tetragonal Ta$_7$Mo (100) (space group I4/mmm, No. 139), slab thickness = 11.5 Å by TM (remark: doubtful: it includes the strain energy of another functional's geometry) -> γ$_{surf}$ 2.90 J/m2
HfCoSi (space group Pnma), (010) surface, 3.8 Å film by vdW-DF2 -> γ$_{surf}$ 1.90 J/m2